First-principles data

When gaseous IF4 (name: iodine tetrafluoride) is calculated with ωB97M-V//ωB97X-D3(BJ) (remark: not checked against measurements), the ionisation energy (vertical) is 11.50 eV, the adiabatic ionization potential is 9.68 eV, the vertical EA is 3.45 eV, the adiabatic electron affinity is 4.77 eV and the anion vertical electron detachment energy (VEDE) is 5.35 eV.
We ran r²SCAN-D4//ωB97X-D3(BJ) on gaseous SnEt2Cl (name: chlorodiethyltin) (remark: not checked against measurements) and found that its ionisation energy (vertical) is 7.59 eV, its adiabatic ionization potential is 6.80 eV, its vertical EA is 1.50 eV, its adiabatic electron affinity is 2.19 eV and its anion vertical electron detachment energy (VEDE) is 2.52 eV.
We ran ωB97M-V//ωB97X-D3(BJ) on gaseous Sc(OH)3 (name: trihydroxoscandium) (remark: not checked against measurements) and found that its ionisation energy (vertical) is 10.77 eV, its adiabatic ionization potential is 10.09 eV, its adiabatic electron affinity is 0.13 eV and its anion vertical electron detachment energy (VEDE) is 0.44 eV.
When gaseous Co(allyl) (name: (allyl)cobalt) is calculated with CCSD(T)//ωB97X-D3(BJ) (remark: not checked against measurements), the ionisation energy (vertical) is 6.68 eV, the adiabatic ionization potential is 6.55 eV and the vertical EA is 0.80 eV.
When gaseous ZrF (name: zirconium monofluoride) is calculated with r²SCAN-D4//ωB97X-D3(BJ) (remark: a ground state's spin is unsure), the ionisation energy (vertical) is 6.65 eV.
We ran ωB97M-V//ωB97X-D3(BJ) on gaseous Si(NH2)(NMe2)3 (name: aminotris(dimethylamino)silane) (remark: not checked against measurements) and found that its ionisation energy (vertical) is 7.91 eV and its adiabatic ionization potential is 7.24 eV.
When gaseous AlCl(NCO) (name: chloro(isocyanato)aluminium) is calculated with PBE0-D3(BJ)//ωB97X-D3(BJ) (remark: not checked against measurements), the ionisation energy (vertical) is 8.82 eV, the adiabatic ionization potential is 7.81 eV, the vertical EA is 1.72 eV, the adiabatic electron affinity is 2.24 eV and the anion vertical electron detachment energy (VEDE) is 2.79 eV.
When gaseous OsS2 (name: osmium disulfide) is calculated with B2GP-PLYP-D3(BJ)//ωB97X-D3(BJ) (remark: not checked against measurements), the ionisation energy (vertical) is 8.86 eV, the vertical EA is 2.44 eV and the adiabatic electron affinity is 2.77 eV.
When gaseous Zr(SiCl3)Cl3 (name: trichloro(trichlorosilyl)zirconium) is calculated with PBE0-D3(BJ)//ωB97X-D3(BJ) (remark: not checked against measurements), the ionisation energy (vertical) is 9.58 eV, the adiabatic ionization energy (AIE) including structural rearrangement of the cation is 8.71 eV, the vertical EA is 1.91 eV, the adiabatic electron affinity is 2.38 eV and the anion vertical electron detachment energy (VEDE) is 2.82 eV.
When gaseous AlCl2(NHMe) (name: dichloro(methylamido)aluminium) is calculated with r²SCAN-D4//ωB97X-D3(BJ) (remark: this method's mean absolute error is over its lab check's limit), the ionisation energy (vertical) is 9.25 eV.
We ran PBE0-D3(BJ)//ωB97X-D3(BJ) on gaseous BrCN (name: cyanogen bromide) and found that its ionisation energy (vertical) is 11.67 eV and its adiabatic ionization potential is 11.55 eV.
We ran PBE0-D3(BJ)//ωB97X-D3(BJ) on gaseous Co(O)H2 (name: dihydridooxocobalt) (remark: not checked against measurements; a species has a lower, rearranged form; the neutral has a lower form) and found that its ionisation energy (vertical) is 9.65 eV.
When gaseous Ta(NtBu)(NH2)3 (name: triamido(tert-butylimido)tantalum) is calculated with r²SCAN-D4//ωB97X-D3(BJ) (remark: not checked against measurements), the ionisation energy (vertical) is 7.99 eV and the adiabatic ionization potential is 7.35 eV.
We ran r²SCAN-D4//ωB97X-D3(BJ) on gaseous SnF4(NHMe2) (name: (dimethylamine)tetrafluorotin) (remark: not checked against measurements) and found that its ionisation energy (vertical) is 11.24 eV, its first adiabatic ionization energy (cation fragmented but still loosely held together) is 9.06 eV, its vertical EA is 0.31 eV, its adiabatic electron affinity is 1.51 eV and its anion vertical electron detachment energy (VEDE) is 3.13 eV.
When gaseous pyrimidine is calculated with B2GP-PLYP-D3(BJ)//ωB97X-D3(BJ), the ionisation energy (vertical) is 9.67 eV.
When gaseous In(SiH3)2 (name: bis(silyl)indium) is calculated with CCSD(T)//ωB97X-D3(BJ) (remark: not checked against measurements), the ionisation energy (vertical) is 6.88 eV, the adiabatic ionization potential is 6.03 eV, the vertical EA is 1.35 eV, the adiabatic electron affinity is 2.05 eV and the anion vertical electron detachment energy (VEDE) is 2.55 eV.
We ran ωB97M-V//ωB97X-D3(BJ) on gaseous MnCl(CO)3 (name: tricarbonylchloromanganese) (remark: not checked against measurements; the double hybrid and the other functionals disagree) and found that its ionisation energy (vertical) is 9.24 eV and its anion vertical electron detachment energy (VEDE) is 2.21 eV.
When gaseous CoF2 (name: cobalt difluoride) is calculated with r²SCAN-D4//ωB97X-D3(BJ) (remark: not checked against measurements), the ionisation energy (vertical) is 10.70 eV, the adiabatic ionization potential is 10.52 eV, the vertical EA is 2.09 eV, the adiabatic electron affinity is 2.10 eV and the anion vertical electron detachment energy (VEDE) is 2.26 eV.
We ran PBE0-D3(BJ)//ωB97X-D3(BJ) on gaseous AsCl2(NHtBu) (name: (tert-butylamino)dichloroarsine) (remark: not checked against measurements) and found that its ionisation energy (vertical) is 9.12 eV, its adiabatic electron affinity is 1.36 eV and its anion vertical electron detachment energy (VEDE) is 2.97 eV.
We ran B2GP-PLYP-D3(BJ)//ωB97X-D3(BJ) on gaseous GeCl(NH2) (name: amidochlorogermanium) (remark: not checked against measurements) and found that its ionisation energy (vertical) is 9.92 eV, its adiabatic ionization potential is 9.47 eV, its vertical EA is 0.03 eV, its adiabatic electron affinity is 0.49 eV and its anion vertical electron detachment energy (VEDE) is 1.29 eV.
When gaseous CuCl(NMe3) (name: chloro(trimethylamine)copper) is calculated with PBE0-D3(BJ)//ωB97X-D3(BJ) (remark: not checked against measurements; the double hybrid and the other functionals disagree), the ionisation energy (vertical) is 8.44 eV and the adiabatic ionization potential is 8.30 eV.
When gaseous TeH(vinyl) (name: hydrido(vinyl)tellurium) is calculated with B2GP-PLYP-D3(BJ)//ωB97X-D3(BJ) (remark: not checked against measurements), the ionisation energy (vertical) is 8.27 eV and the adiabatic ionization potential is 8.13 eV.
We ran PBE0-D3(BJ)//ωB97X-D3(BJ) on gaseous CoF3 (name: cobalt trifluoride) (remark: not checked against measurements) and found that its ionisation energy (vertical) is 13.14 eV, its vertical EA is 3.19 eV, its adiabatic electron affinity is 3.62 eV and its anion vertical electron detachment energy (VEDE) is 4.24 eV.
We ran r²SCAN-D4//ωB97X-D3(BJ) on gaseous PMe2(OtBu) (name: (tert-butoxy)dimethylphosphine) (remark: not checked against measurements) and found that its ionisation energy (vertical) is 7.97 eV and its adiabatic ionization potential is 7.21 eV.